DFT results

r2SCAN+rVV10 run on isolated Ti adatom on Mo(211) (remark: the program warned about an electronic state; the slab's magnetism may be an artefact) finished: energy change on exchange with a surface atom = 0.035 eV
r2SCAN+rVV10 run on isolated Al adatom on Pt(100) finished: energy change on exchange with a surface atom = 0.387 eV
PBEsol run on a single Zr adatom on Pd(100) finished: energy change on exchange with a surface atom = -0.866 eV